[rev-vdW-DF2] TiS2, bismuth incorporated on the titanium sublattice in a sheet, substituted fraction x = 1/12: vacuum work function = 6.27 eV